DFT results

Zn₂SeO in No. 115 was studied in DFT-LDA (remark: doubtful: it includes the strain energy of another functional's geometry), where its enthalpy of mixing ΔH_mix from the F4̄3m end members ZnSe and ZnO equals 165.6 meV atom⁻¹.